| crystal | space group | functional | remark | mixing enthalpy with respect to Pm Nb$_{4}$Se$_{3}$S$_{3}$ and Pm Ta$_{4}$Se$_{3}$S$_{3}$ [meV/atom] |
|---|---|---|---|---|
| TaNb$_{3}$Se$_{3}$S$_{3}$ | Pm, #6 | LAK | doubtful: it includes the strain energy of another functional's geometry | -9.570 |